At the DFT (r2SCAN) level, a He interstitial defect in fcc cobalt shows a relaxation volume of one He interstitial of 7.6 Å3 and a change in total magnetic moment of the cell on adding one He atom of 0.20 μ_B.

According to DFT (r2SCAN), a He interstitial defect in orthorhombic La2O5Sc2 in Imma, #74 has a relaxation volume of one He interstitial of 7.4 Å3 and a change in total magnetic moment of the cell on adding one He atom of 0.00 μ_B.

At the DFT (r2SCAN) level, a He interstitial defect in triclinic Ag4Al2Zn3 in P-1, #2 shows a relaxation volume of one He interstitial of 16.9 Å3 and a change in total magnetic moment of the cell on adding one He atom of 0.00 μ_B.